Simulation summary

compound & system & theory & remark & Q$_{Bader}$(Mn), q = +5 [e] & Q$_{Bader}$(Mn), q = +3 [e] & Q$_{Bader}$(Mn), q = +2 [e] & Q$_{Bader}$(Mn), q = 0 [e] \\
\hline
ferroelectric orthorhombic ZrO$_{2}$ & Mn interstitial & r2SCAN meta-GGA & this charge state isn't settled & 1.91 & 1.62 & 1.31 & 0.76 \\